WC run on TaAlCo₂Cu₂ (Imm2) finished: density of states within about 0.4 eV of the Fermi level = 0.767 states/eV per atom
GGA-PBEsol run on Ta₆Ga₅ (P6₃/mmc) finished: density of states within about 0.4 eV of the Fermi level = 0.439 states/eV per atom
rev-vdW-DF2 run on Hf5N4 (R-3m), Ta substituting for Hf (site 1 of 3), 1 in 20 (remark: doubtful: the average over energy may be far from the value at the Fermi level itself, and can even change the other way) finished: density of states within about 0.4 eV of the Fermi level = 0.417 states/eV per atom
vdW-DF3-opt2 run on HfNb2Se6, sheet finished: density of states within about 0.4 eV of the Fermi level = 0.527 states/eV per atom